When Mn on Ga's site next to a vacancy of N in wurtzite GaN (space group P63mc) (charge -1, spin 2, about C1 symmetry, nucleus: Ga with 3 N at 1.95 to 1.98 Å, 2.83 Å from the atom with the most spin) is calculated with HSE06 (remark: may be spin-contaminated; the isotropic part lacks core polarization), the isotropic ⁶⁹Ga hyperfine coupling a is -69.1 MHz and the axial ⁶⁹Ga hyperfine coupling b (A∥ = a + 2b) is -3.17 MHz.